First-principles data

Task: estimate the r2SCAN meta-GGA result for CaMg2Cu2(010) surface in C2/m (8.1 Å slab).
Answer: density of electronic states g(E) within roughly 0.2 eV on either side of the Fermi level 0.504 states/eV per atom

Task: estimate the HSE06 hybrid DFT result for Ta5Mo4(100) surface in I4/mmm (9.6 Å slab).
Answer: density of electronic states g(E) within roughly 0.2 eV on either side of the Fermi level 0.634 states/eV per atom

Q: What does GGA-PBEsol give for Au3Sn2Sb(110) surface in C2/c (13.1 Å slab) (remark: doubtful)?
A: The density of electronic states g(E) within roughly 0.2 eV on either side of the Fermi level is 0.425 states/eV per atom.

Task: estimate the BEEF-vdW result for half-Heusler ScPtSn(110) surface (11.2 Å slab).
Answer: density of electronic states g(E) within roughly 0.2 eV on either side of the Fermi level 0.822 states/eV per atom